Simulation summary

HSE06 on r2SCAN geometries gives the metal with the most spin at an O vacancy (charge +1) in amorphous mixed oxide of indium, gallium and zinc in the atomic proportions 2:1:2 (remark: not checked against measurements; a learned potential made the glass; the isotropic part lacks core polarization; such forms are almost never the stable ones; most sites may ionize in a larger cell) an isotropic ⁶⁷Zn hyperfine coupling (mean over 5 sites where that is Zn) of 329 MHz, an isotropic ⁶⁷Zn hyperfine coupling (lowest of 5 sites where that is Zn) of 235 MHz, an isotropic ⁶⁷Zn hyperfine coupling (highest of 5 sites where that is Zn) of 408 MHz and a scatter (1σ) of the isotropic ⁶⁷Zn hyperfine coupling (over 5 sites where that is Zn) of 75 MHz.
harmonic transition-state theory on rev-vdW-DF2 gives the dissociation of adsorbed CH$_{3}$I into adsorbed CH$_{3}$ and adsorbed I on the Si-terminated (021) surface of C49-TiSi$_{2}$ (indexed with a < c < b) (remark: this method missed its lab check on barriers) a log10(k$_{f}$/s⁻¹) at 200 °C of 7.4, a log10(k$_{f}$/s⁻¹) at 300 °C of 8.4, a log10(k$_{f}$/s⁻¹) at 400 °C of 9.1, a log10(k$_{rev}$/s⁻¹) at 300 °C, per site at unit coverages of -8.7 and a log10 of the fraction of gas-phase collisions with the surface that lead to reaction at 300 °C of -2.4.
r2SCAN on HSE06 geometries predicts that the O self-interstitial ($\mathrm{O_{i}}$) in InGaZnO$_{4}$ (P2/m) (Ga and Zn ordered in rows, charge -1, spin 1/2, about Cs symmetry, nucleus: In with 7 O at 2.17 to 2.36 Å, 3.94 Å from the atom with the most spin) (remark: this charge is never the stable one; the state is in doubt; the isotropic part lacks core polarization) has an indium-115 isotropic HFC constant of -80.5 MHz and an anisotropic ¹¹⁵In hyperfine interaction constant b (A∥ = a + 2b) of 2.08 MHz.
optB88-vdW//rev-vdW-DF2 predicts that Al(CH$_{3}$)$_{2}$* + NiCl$_{2}$* → Al(CH$_{3}$)$_{2}$Cl* + NiCl* on NiAl(110) (Al/Ni termination) (remark: the same calculation in rev-vdW-DF2 missed its lab check; the saddle is only one stage's, and another may be higher; DFT didn't follow the whole path) has an E$_{a}$ relative to separately adsorbed reactants of 0.36 eV.
transition-state theory on RPBE//r2SCAN+rVV10 gives the reaction SiH3CH3(g) + H* → SiH2CH3* + H2(g) (exchange with a surface group; the two bonds swap partners) at a surface Si atom on H-terminated Si(001)-(2×1) (slab area 2.36 nm² per cell) (remark: not checked against measurements) a log10 of the reaction rate per free site (s⁻¹) from the gas phase at 1 Torr and 400 °C of -18.7, a log10 of the reaction rate per free site (s⁻¹) from the gas phase at 1 Torr and 600 °C of -13.8, a log10 of the reaction rate per free site (s⁻¹) from the gas phase at 1 Torr and 800 °C of -10.7 and a log10 of the reaction rate per free site (s⁻¹) from the gas phase at 1 Torr and 1000 °C of -8.5.
optB88-vdW//r2SCAN+rVV10 predicts that bis(tert-butylimido)bis(dimethylamido)molybdenum adsorbed on a full inhibitor layer of acetylacetone (enol) (bound by Hacac → C5H7O2* + ½ H2; 2.7 per nm²), less one molecule per cell, on clean W(110) (simulation cell cross-section 1.48 nm²) (remark: not checked against measurements; the inhibitors move aside, over an unknown barrier) has a molecular adsorption energy, E(surface + molecule) − E(surface) − E(molecule) of -0.34 eV.
a collision-limit estimate on ωB97M-V//PBE0-D3(BJ) with Lindemann falloff predicts that the gas-phase reaction IrH(CO)4 → Ir(CO)4 + H (remark: not checked against measurements) has a log k upper limit (base 10, k in s⁻¹) at 300 °C and 100 Pa N$_{2}$ of -12.0.
CCSD(T)//PBE0-D3(BJ) predicts that the gas-phase reaction SiCl3Br → SiCl3 + Br has a bond strength as the dissociation enthalpy at T = 298 K of 381.8 kJ/mol.